Simulation summary

Q: What does PBEsol give for MnCo2Pd3Ni6 (space group Pm)?
A: The mean interatomic distance between cobalt and its 12 nearest neighbouring atoms is 2.539 Å.

Task: estimate the PBEsol result for PtFeCoNi5 (space group Immm).
Answer: mean interatomic distance between cobalt and its 12 nearest neighbouring atoms 2.510 Å

Task: estimate the PBE result for Co3Re (space group Imm2).
Answer: mean interatomic distance between cobalt and its 12 nearest neighbouring atoms 2.545 Å

Task: estimate the PBEsol result for PtFeCo5Ni (space group Immm).
Answer: mean interatomic distance between cobalt and its 12 nearest neighbouring atoms 2.510 Å